- Al3 As5 Ga4 P2 [#1], C substituting for P (next to 2 Al and 2 Ga), 1 in 4: r2SCAN meta-GGA a-axis length 3.888 Å, unit cell dimension b 6.794 Å, unit-cell edge length c 11.84 Å, mean dopant–neighbour distance over the 4 closest atoms 2.014 Å, volumetric strain based on volume per atom -3.644 %